Calculated properties

With HSE, we obtain for Sr6AsP3 (Cm, #8) (remark: doubtful: it relaxed to a cell whose proportions differ from the given one's by over 8%) a theoretical band gap Eg of 1.9 eV.

Calculations on Co3NiTe8 (R-3, #148) with r²SCAN yield a theoretical band gap Eg of 0.0 eV.

With r2SCAN+SOC, we obtain for Cs2Al2As2S (C2/m, #12) (2 GPa) a theoretical band gap Eg of 1.9 eV.

With HISS, we obtain for PNO2F6 (C2/m, #12) a theoretical band gap Eg of 6.9 eV.

With r2SCAN+rVV10, we obtain for CoBr3 (C2/m, #12) (same cell size and shape as RhBr3) a theoretical band gap Eg of 1.3 eV.

Calculations on SiO2 (P6_322, #182) with HSE yield a theoretical band gap Eg of 7.3 eV. In experiments on SiO2 (hexagonal, P3121), the band gap is 8.9 eV (direct).

With HISS, we obtain for BaSrAgBi (F-43m) (+1.5% biaxial strain in the (111) plane) a theoretical band gap Eg of 0.3 eV.

With r²SCAN, we obtain for MnTe (Cmc2_1, #36) a theoretical band gap Eg of 2.0 eV. In the lab, MnTe (P63/mmc) shows a band gap of 1.3 eV (approximate).

With HISS+SOC, we obtain for 2H-WS2 (P63/mmc) a theoretical band gap Eg of 1.6 eV. In the lab, WS2 (P63/mmc) shows a band gap of 1.35 eV (indirect, bulk).

Calculations on AlB3N4 (P-4m2, #115) with HSE yield a theoretical band gap Eg of 4.8 eV.

With HSE06+D3(BJ), we obtain for HfTeHBr (R3m, #160) a theoretical band gap Eg of 2.1 eV.

Calculations on SrMg2Zr2O7 (Imm2, #44) (same cell size and shape as SrMg2Ti2O7) with HSE yield a theoretical band gap Eg of 5.1 eV.

Calculations on Tl2ZrF6 (P-3m1, #164) with GLLB-SC yield a theoretical band gap Eg of 7.9 eV.

Calculations on Na3O4F (I4/mmm) with HSEsol yield a theoretical band gap Eg of 0.0 eV.

Calculations on Ag2HgGeSe2Te2 (Fmm2, #42) (-1.5% uniaxial deformation along [100]) with LDA yield a theoretical band gap Eg of 0.0 eV.

Calculations on SrCa2SSe2 (Immm, #71) with rev-vdW-DF2 yield a theoretical band gap Eg of 2.1 eV.

Calculations on K2Li2MgZnTe4 (Cm, #8) with LAK yield a theoretical band gap Eg of 1.8 eV.

With r2SCAN+SOC, we obtain for Zr3RhSi3Ge2 (P-62m, #189) a theoretical band gap Eg of 0.0 eV.

Calculations on Sr2PbSnO6 (P2_1/c, #14) with HSE12 yield a theoretical band gap Eg of 2.7 eV.

With GGA-PBEsol, we obtain for ZrTeH2 (R3m, #160) (remark: doubtful: the gap is so narrow that the bands may be crossed or inverted) a theoretical band gap Eg of 0.0 eV.

With HSE, we obtain for HfMnAuRh (F-43m, #216) a theoretical band gap Eg of 0.0 eV.

Calculations on Y2AlInBr8 (P-1, #2) (same cell size and shape as Y2AlInI8) with GW (G0W0 from r2SCAN) yield a theoretical band gap Eg of 4.3 eV.

Calculations on Bi2S2Te (I4/mmm) with HISS yield a theoretical band gap Eg of 0.0 eV.

Calculations on Pd3Ag (Pm-3m) (-2.25% biaxial strain in the (001) plane) with LAK yield a theoretical band gap Eg of 0.0 eV.